N12-SX gives a (1 0 0)-oriented surface of ScBiO3 [Pnma] (8.8 Å thick) an electron affinity χ of 2.71 eV.

PBEsol predicts that a (1 0 0)-oriented surface of Ga3N2P [C2] (5.1 Å thick) has an electron affinity χ of 4.48 eV.

r²SCAN+rVV10 predicts that the (010) surface of Ca2CrNbO6 [P21/c] (8.2 Å film) (remark: not the ground state) has an electron affinity χ of 3.57 eV.

HSE03 predicts that a (100) film of Y2Ge3N4O3 (slab thickness of about 8 Å, surface indexed in the ordered cell) has an electron affinity χ of 3.48 eV.

HSE06 predicts that the (010) surface of Pb3SnSSe3 [Cm] (6.4 Å film) has an electron affinity χ of 3.71 eV.

MS1 gives a sheet of CaPb2Br6 [C2/m] (1 ML) an electron affinity χ of 3.58 eV.

r2SCAN predicts that S substituting for Se (3-fold site) in a sheet of HfSe3 (1 in 48) has an electron affinity χ of 4.78 eV.

PBEsol gives a (0 0 1)-oriented surface of rutile TiO2 (5.9 Å thick) an electron affinity χ of 4.15 eV. In experiments on TiO2 (rutile, P42/mnm), the electron affinity is 4 eV (single crystal, vacuum-reduced n-type, derived using Au work function 4.9 eV, Au Schottky barrier height).

r²SCAN+SOC gives a (1 0 0)-oriented surface of BaLaS2F [P4/nmm] (8.3 Å thick) an electron affinity χ of 3.38 eV.

HISS gives a sheet of Sn2ZnO3 [Pmmn] (1 ML) an electron affinity χ of 2.27 eV.

PBEsol predicts that a (11-20)-oriented surface of ordered BaSe0.5Te0.5 [R-3m] (9.5 Å thick) has an electron affinity χ of 2.36 eV.

PBEsol gives a (1 1 0)-oriented surface of α-NaVO3 (13.8 Å thick) an electron affinity χ of 4.11 eV.

HSE03 gives a (1 0 0)-oriented surface of ordered Ga0.4Al0.6P [C2] (8.6 Å thick) an electron affinity χ of 4.50 eV.

HSE06+D3(BJ) predicts that a sheet of HfTiSnS6 [R3] (N = 2 layers) (remark: doubtful: the cells may differ in a second way, such as a distortion that only some of them made, so their differences needn't come from the stated change) has an electron affinity χ of 5.82 eV.

r2SCAN predicts that a (1 0 0)-oriented surface of Ag2HgGeTe4 [I-42m] (9.5 Å thick) has an electron affinity χ of 5.00 eV.

r²SCAN+rVV10 predicts that a (0 1 0)-oriented surface of ZrTi2GeO8 [Cmm2] (9.9 Å thick) has an electron affinity χ of 5.86 eV.